First-principles data

HfCoSi (space group P4/nmm, tetragonal), (100) face, 9.2 Å film by DFT (r2SCAN) → work function Φ 4.04 eV
CaMnSb<sub>2</sub> (space group P4/nmm, tetragonal), (101) face, 4.0 Å film by DFT (r2SCAN) (remark: not the ground state; doubtful) → work function Φ 4.07 eV
AuAgSn<sub>2</sub> (space group P2<sub>1</sub>/m, monoclinic), (010) face, 6.5 Å film by BEEF-vdW (remark: doubtful: the k-mesh, or the interpolation on it, may be too coarse) → work function Φ 4.44 eV
SrMg<sub>2</sub>Zn<sub>2</sub>In<sub>2</sub> (space group R-3m, rhombohedral), (11-20) face, 11.5 Å film by DFT (r2SCAN) → work function Φ 3.75 eV
RbCrSe<sub>2</sub> (space group R-3m, rhombohedral), (11-20) face, 5.7 Å film by DFT (PBEsol) (remark: doubtful) → work function Φ 3.13 eV
NiGe, slab model of the (10-10) surface, about 10 Å thick by DFT (r2SCAN) → work function Φ 4.68 eV
Ba6Mg2In (space group Fmmm), (010) surface, 14.9 Å film by r²SCAN+SOC → work function Φ 2.42 eV
TaCoCuAl (space group P4mm, tetragonal), (110) face, 9.9 Å film by DFT (PBEsol) → work function Φ 4.48 eV